Simulation summary

Task: estimate the HSE06 on r2SCAN geometries result for a Ga atom (bonded to 4 O; 3.72 Å from the defect) at an O vacancy (charge +2; the missing O was bonded to 2 In and 2 Zn; nearest metals In at 2.4 Å, Zn at 2.4 Å, Zn at 2.5 Å, In at 2.7 Å and Ga at 3.4 Å) in low-density non-crystalline InGaZnO$_{4}$ (mass density 5.24 g/cm³) (remark: such values missed their lab check; a learned potential made the glass).
Answer: quadrupole coupling C_Q of ⁷¹Ga 23.7 MHz